First-principles data

| Compound | Symmetry | System | Method | Remark | Result |
|---|---|---|---|---|---|
| N on O's site in amorphous In-Ga-Zn oxide (In:Ga:Zn = 2:3:1) | - | at an O site originally bonded to Ga at 1.94 Å, Ga at 2.06 Å, In at 2.23 Å, In at 2.37 Å | HSE06 | a learned potential made the glass; not checked against measurements, and a related check on crystals missed; one site in one model | trap level Et − Ev (+1/-1) 1.73 eV |
| a-HfO2 (6.7 OH/nm²) | - | reaction [C3H7O]* + HfCp(NMe2)3 → NMe2* + [C3H7O]Hf(C5H5)(NMe2)2 (HfCp(NMe2)3 = (cyclopentadienyl)tris(dimethylamido)hafnium) at a full inhibitor layer of isopropanol (bound by iPrOH + OH* → C3H7O* + H2O; 5.0 per nm²), less one molecule per cell,, surface cell area 1.19 nm², p = 10 Pa | transition-state theory on r²SCAN+rVV10 | not checked against measurements; from a constrained structure, not a true saddle; one patch of a glass that a learned potential made; the final products' energy is unknown; with estimated vibrations | log10 of the net rate per site in s⁻¹ at 150 °C, ignoring competing reactions -48.9; log10 of the net rate per site in s⁻¹ at 250 °C, ignoring competing reactions -40.9; log10 of the net rate per site in s⁻¹ at 350 °C, ignoring competing reactions -35.5 |
| monoclinic (P21/c) HfO2 with In on 6.25% of the cation sites and compensating vacancies on 1.56% of the O sites | - | clamped to the polar phase's (111) plane at -2% biaxial strain, in its own lowest orientation, one quasi-random Hf30In2O63 cell | r²SCAN+rVV10 | the monoclinic phase is strongly distorted | mean Born effective charge on In atoms 3.51 e; mean Born effective charge on Hf atoms 5.14 e; mean Born effective charge on O atoms -2.56 e |
| addition reaction MoOCl4 + BCl3 → Mo(BCl2O)Cl5 in the gas phase | - | - | ωB97M-V//ωB97X-D3(BJ) | not checked against measurements | enthalpy of the singlet transition state for step 2 of 2 relative to the separated reactants at 298 K 54.0 kJ mol⁻¹ |
| reaction Mo((CH3)3CN)2(CH3NCH2)(N(CH3)2)* → Mo((CH3)3CN)2(N(CH3)2)* + CH3NCH2* on Mo/N-terminated β-Mo2N(001) | - | - | RPBE//rev-vdW-DF2 | this method puts whole depositions too far uphill; the program warned about an electronic state | reaction energy for separately adsorbed reactants and products -1.11 eV |
| oxidation of the Si-Si bond in the silicon cluster model Si(OH)3-SiH3 by H2O2 in aqueous solution | - | explicit solvation by 2 extra waters, 1 molar etchant, oxidation in more than one elementary step | ωB97M-V/SMD//B3LYP-D4 | this method missed its lab check | ΔE_elec of the reactant complex vs. separated reactants -38.4 kJ mol⁻¹; TS1 electronic energy relative to infinitely separated reactants (Si-O bond forming, 2 H transfers) 23.1 kJ mol⁻¹; electronic energy of the first intermediate (adduct) relative to the separated reactants 22.3 kJ mol⁻¹; electronic energy of TS2 (H transfer) relative to the separated reactants 21.1 kJ mol⁻¹; electronic energy of the addition intermediate Int2 relative to the separated-reactant asymptote -3.6 kJ mol⁻¹; electronic energy of the third transition state relative to the separated reactants (Si-O forms, Si-Si breaks, O-O breaks and H transfer) 40.3 kJ/mol |
| dissociation of adsorbed CH3C(CH)O into adsorbed CH3C(C)O and H on Ni(111) | - | - | rev-vdW-DF2 | - | transition-state C–H bond length for the bond being broken 1.78 Å; TS imaginary mode frequency with a frozen slab (absolute value) 679 cm-1; net adsorbate charge at the transition state from Bader analysis -0.63 e; E_ZPE(TS) − E_ZPE(IS) -0.13 eV |
| gas-phase reaction AlH(CH3)Cl → Al(CH3)Cl + H | - | - | a collision-limit estimate on r²SCAN-D4//PBE0-D3(BJ) with Lindemann falloff | not checked against measurements | upper bound on the rate constant as log10(k/s⁻¹), 300 °C, 100 Pa N2 -14.3 |
| amorphous 4:2:3 indium-gallium-zinc oxide | - | O atom (bonded to 3 In and 1 Ga; 2.65 Å from the defect) at interstitial H (charge +1; as a hydroxyl; nearest metals In at 2.7 Å, Ga at 2.7 Å, In at 2.8 Å, In at 2.8 Å and Ga at 3.2 Å) | r2SCAN | not checked against measurements; a learned potential made the glass; without the cell's charged background, about 0.2 eV higher per unit of positive charge; with the core hole its sign may differ | initial-state O 1s core-level binding energy shift relative to the O average in the defect-free film 0.46 eV; initial-state O 1s core-level binding energy shift relative to the same atom in the defect-free structure 0.04 eV |
| orthorhombic Li4Ba3Bi4 | Immm | r2SCAN-optimized geometry with lattice parameters a < b < c | r²SCAN with spin–orbit coupling + Boltzmann transport with a constant mean free path | the same calculation in r2SCAN missed its lab check; without dispersion, so weakly bound layers or chains may lie too far apart; so anisotropic that a polycrystal's value can lie far from the mean | ordinary Hall coefficient R0 at 295 K in a weak field parallel to a (negative for electron-like carriers) 15.3 ×10⁻¹⁰ m³/C; normal Hall coefficient at 295 K (low field along b, negative for n-type conduction) 106 ×10⁻¹⁰ m³/C; ordinary part of the weak-field Hall coefficient at 295 K for H//c (RH < 0 if electron-like) -14.6 ×10⁻¹⁰ m³/C; direction-averaged ordinary low-field Hall coefficient RH at 295 K (negative for electrons) 35.6 ×10⁻¹⁰ m³/C |
| a-InGaZnO4 | - | In atom (neighbours O at 2.12, 2.12, 2.13, 2.14 and 2.22 Å; nearest metal Zn at 3.12 Å; 5.06 Å from the defect) at an O vacancy holding one H (charge 0; as H on metal; the missing O was bonded to 2 In, 1 Ga and 1 Zn; nearest metals In at 1.9 Å, In at 2.1 Å, Zn at 2.2 Å, Ga at 3.3 Å and Ga at 3.4 Å) | r2SCAN | not checked against measurements; a learned potential made the glass; it may ionize in a larger cell; this method's Ga and In couplings were 30 to 70% too small in two measured radicals; the isotropic part lacks core polarization; this form is never the stable one in HSE06 | Fermi contact term for ¹¹⁵In 118 MHz; principal hyperfine parameter Aii of ¹¹⁵In (smallest in magnitude) 117 MHz; middle eigenvalue of the In-115 hyperfine matrix (ordered by magnitude) 117 MHz; ¹¹⁵In HFCC (largest-magnitude principal component) 118 MHz |
| OH-terminated α-cristobalite SiO2(101), 4.9 single SiOH/nm² | - | reaction O-Hf(C5H5)(NMe2)2* → O-Hf(C5H5)(NMeCH2)* + HNMe2 (hydrogen transfer between ligands; following O-H* + HfCp(NMe2)3 → O-Hf(C5H5)(NMe2)2* + HNMe2; the grafted Hf is bonded to one O of the surface), cell cross-section 1.63 nm² parallel to the surface | rev-vdW-DF2//r²SCAN+rVV10 | not checked against measurements | activation energy barrier (Ea) 1.48 eV; backward barrier from the adsorbed products 0.75 eV |